DFT results

[r²SCAN on r²SCAN+rVV10 geometries] pristine Cu(111), surface Cu atom (bonded to 9 Cu, and to N of the adsorbate; 0.1 Å above the adsorbate-free surface's top heavy atom) beside intact adsorbed SiH3(NMe2), coverage 1.14 per nm²: ground-state QTAIM charge of Cu = 0.14 e, QTAIM charge of Cu in the presence of the core hole, including the hole's charge = 0.64 e